DFT results

compound & symmetry & case & theory & remark & result \\
\hline
Cs2KIrO6 & Fm-3m & - & MACE-MPA-0+D3(BJ) (machine-learned potential) & - & lowest zone-centre optic mode frequency (negative when imaginary) 50.95 1/cm \\
VSi₃C₄ & #8 & - & PBEsol & - & average volume per atom 10.7 Å^3/atom \\
CdAsSe₃ & #148 & - & HSE06+D3(BJ) & - & average volume per atom 24.4 Å^3/atom \\
ordered Hf₀.₂₅Zr₀.₇₅O₂ & #10 & - & PET-OMat-S (machine-learned potential) & - & bulk modulus 199 GPa \\
TaVCB & #187 & - & MACE-MPA-0 (machine-learned potential) & - & VRH shear modulus G 70.72 GPa; VRH Young's modulus 192.2 GPa; elastic constant C11 278.1 GPa; elastic constant C12 237.8 GPa; elastic constant C13 101.6 GPa; elastic constant C33 639.8 GPa \\
PtMn₂W & #123 & - & PET-OMat-S (machine-learned potential) & - & bulk modulus 92 GPa \\
SrPt2Al & R-3m & - & HSE06 & - & DOS within ~0.2 eV of E_F 0.334 states/eV per atom; avg. Fermi velocity v_F 7.141 10⁵ m/s \\
Ga₃SbNAs₃ & #25 & - & r²SCAN+SOC & - & E_form 0.02 eV atom⁻¹ \\
Cu₂AgMo & #25 & - & HSE06 & without LO-TO splitting & highest Γ-point phonon frequency 231 1/cm \\
antiperovskite Sr3SnO & Pm-3m & +1.6% uniaxial strain along [001], other dimensions held & r2SCAN & - & avg. NN distance r_NN 2.795 angstrom; min. O–1NN distance 2.573 angstrom; d_max from O to its first coordination shell 2.614 angstrom \\
SnCaBaF₈ & #8 & - & PBEsol & - & average electronic part of the relative permittivity 2.295; mean long-wavelength refractive index 1.515 \\
HgPb₃Se₂Te₂ & #166 & - & r²SCAN+rVV10 & - & calculated band gap E_g 0.39 eV \\
GaIn₃P₃Sb & #25 & - & PBEsol & - & Θ_D (elastic) 277.0 K \\
AlIn₃As₂P₂ & #42 & - & PBEsol & - & E_form -0.27 eV atom⁻¹ \\
InCoSi & #11 & +3% equibiaxial strain in (010) & LDA & - & DOS within ~0.2 eV of E_F 0.540 states/eV per atom \\
AgNb₈ & #139 & -0.5% equibiaxial strain in (001) & HSE06 & - & DOS within ~0.2 eV of E_F 0.761 states/eV per atom; strain-induced change in total energy 0.658 meV/atom; average in-plane normal stress (+ tensile, − compressive) -1.221 GPa \\